Simulation summary

Within LAK, orthorhombic GeO2SiSr6 (Pmn21, no. 31) (remark: doubtful: it includes the strain energy of another functional's geometry) is found to have a ΔE_mix vs. Pnma Sr3SiO and Pnma Sr3GeO of 0.140 meV atom⁻¹.